DFT results

formula; case; method; remark; intrinsic activation energy (relative to the adsorbed reactant) [eV]; energy of the transition state relative to the isolated reactants [eV]; reverse barrier height referenced to the adsorbed products [eV]; overall activation energy with desorption included, taken as the largest climb from any state to a later one [eV]
non-crystalline SiO2 with 4.1 F atoms per square nanometre; ligand transfer F* + GeCl4 → Cl* + GeFCl3, which hands Cl to a top Si atom (originally bonded to 3 O and 1 F), 1.45 nm² supercell; RPBE//r²SCAN+rVV10; "r2SCAN+rVV10 missed its lab check on barriers; one patch of a glass that a learned potential made; the surface is metastable, as it has a lower form"; 2.04; 2.45; 0.48; 2.45